formula, symmetry, case, theory, remark, result
WRh (1 0 0) surface, Pmma, 6.6 Å thick film, rev-vdW-DF2, doubtful: it includes the strain energy of another functional's geometry, surface energy σ 2.98 J/m^2
Ba2SnTe3, C2/c, -, PBEsol, doubtful, orientationally averaged effective hole mass (harmonic average) 0.969 m_e
In2CrTeO8, Cmmm, -, PBEsol, -, E_form -1.47 eV per atom
RuNi2Cu2Al5, Amm2, -, r²SCAN, -, B_0 169 GPa
Ba2SeTe, Pmmn, "(010) surface, 10.2 Å film", SCAN+rVV10, -, E_vac − E_VBM 4.36 eV
Ag5Cu3 (1 0 0) surface, I4mm, 7.9 Å thick film, WC, doubtful: it includes the strain energy of another functional's geometry, surface energy σ 1.40 J/m^2
MgCdO2, Pmmn, -, r2SCAN+D3(BJ), -, orientationally averaged effective hole mass (harmonic average) 1.297 m_e
PbO2, Pnma, "Ru substituting for Pb, 1 in 8", r²SCAN, -, unit-cell edge length a 8.086 Å; length of lattice vector b 3.477 Å; c 5.554 Å; ⟨d⟩ from the doped site to its 7 NNs 2.039 Å; change in average atomic volume -2.480 %
AgCuAlInTe4, I-4, -, HSE06, -, calculated band gap 1.01 eV
BaPbHgO2Br2 (0 1 0) surface, Cm, 6.2 Å thick film, HISS+SOC, doubtful: it includes the strain energy of another functional's geometry, surface energy σ 0.34 J/m^2
Ti2TaBi, -, "slab cut parallel to the (110) plane, film thickness ~12 Å", r²SCAN, -, electron work function 4.18 eV
Pd3Ag4 (1 0 0) surface, Immm, 7.0 Å thick film, HSEsol, doubtful: it includes the strain energy of another functional's geometry, surface energy σ 1.40 J/m^2